Calculated properties

r²SCAN+U run on RbW3Cl9 (P-3) finished: elastic constant (C15) = -2.2 GPa
r²SCAN shifted to the HSE06 gap + SOC run on Cs2NaBiBr6 (Fm-3m) finished: refractive index at long wavelengths = 1.95, electronic permittivity = 3.80, refractive index at 589 nm = 2.06, Abbe number = 10, onset of direct absorption at 1 per μm = 3.37 eV, computed onset above band gap = 0.27 eV
r²SCAN+U run on BaHo2NiO5 (Immm) (remark: 4f levels left out; 4f moments left out) finished: gap slope with pressure = -28.4 meV/GPa, computed gap slope with log volume = 4.24 eV, computed least direct gap slope with log volume = 3.26 eV, log moment slope with log volume = 0.04, hydrostatic bulk modulus = 150 GPa
r²SCAN shifted to the HSE06 gap run on SrScOsO6 (P312) finished: refractive index at 589 nm (across c) = 0.00, refractive index at 589 nm (along c) = 1.67
r²SCAN run on BaMg9Pt2 (I4_1/amd) finished: plasma frequency = 3.05 eV, rms Fermi velocity = 3.51 ×10⁵ m/s, resistivity times mean free path = 20.8 ×10⁻¹⁶ Ω m², lowest plasma frequency = 2.87 eV, highest plasma frequency = 3.14 eV, resistivity times mean free path along best axis = 20.0 ×10⁻¹⁶ Ω m²
r²SCAN run on Ti4O3N (Pm-3m) finished: mean Bader basin volume (Ti) = 8.6 Å³, mean Bader basin volume (O) = 10.3 Å³, mean Bader basin volume (N) = 12.1 Å³
HSE06 run on Li3Sc3ZrSe8 (R-3m) finished: computed band gap = 1.7 eV
r²SCAN run on NiTe (R3m) finished: absorption of a small sphere in water (400 to 700 nm) = 21 μm²/μm³, absorption of a small sphere in water (700 to 1350 nm) = 4.6 μm²/μm³
r²SCAN run on LaScSe2 (R3m) finished: unscreened plasma energy of free electrons = 2.13 eV, least unscreened plasma energy over polarisations = 1.68 eV, lowest plasmon = 10.26 eV, plasmonic quality −ε1/ε2 at 633 nm = 0.35, sunlight absorbed by an opaque piece = 53 %, daylight through a 10 nm film = 72 %
r²SCAN run on SrLaAg3 (Cmcm) finished: volume = 28 Å³ per atom
r²SCAN+rVV10 run on PdTeI (P4_2/mmc) finished: width of hyperbolic range = 1.01 eV, mean interband ε2 from 800 to 2500 nm = 6.3
r²SCAN+rVV10 run on Rb4OBr2 (I4/mmm) finished: bulk over shear modulus = 2.36, longitudinal sound speed = 2.79 km/s, transverse sound speed = 1.45 km/s, mean sound speed = 1.62 km/s, Debye temperature = 147 K, minimum lattice thermal conductivity = 0.29 W/(m K)